r2SCAN gives an O vacancy (charge +1; the missing O was bonded to 2 Ga and 1 Zn; nearest metals Ga at 1.6 Å, Zn at 1.7 Å, Ga at 2.1 Å, Zn at 3.6 Å and Zn at 3.6 Å) in amorphous InGaZnO4 (cooled at 3 K/ps) (remark: not checked against measurements; a learned potential made the glass; this form is never the stable one in HSE06) an rms width of the whole ESR spectrum from In, Ga and H hyperfine coupling of 57.2 mT, an RMS field spread σ_B of the whole In, Ga and H EPR hyperfine pattern about its center of gravity (largest single-nucleus contribution excluded) of 7.2 mT and a participation ratio (PR) of the spin density as a fraction of a roughly 170-atom cell of 0.046.